Task: estimate the r2SCAN molecular dynamics result for the O knock-on in HfO₂ (192-atom baddeleyite supercell (monoclinic, a < b < c, β = 99°) at 0 K, recoiling atom bonded to 4 Hf, launched along [-0.2 -0.29 -1] 33° away from a bonded-neighbour direction, passing the O atom 2.5 Å ahead at 0.9 Å, one trajectory, recoil energy 42.8 eV).
Answer: recoil atom displacement after 27.77 fs 3.35 Å, recoil atom displacement after 42.01 fs 3.72 Å, recoil atom displacement after 63.7 fs 3.98 Å, recoil atom displacement after 93.75 fs 4.00 Å, recoil atom displacement after 139.35 fs 2.59 Å and recoil atom displacement after 209.13 fs 2.82 Å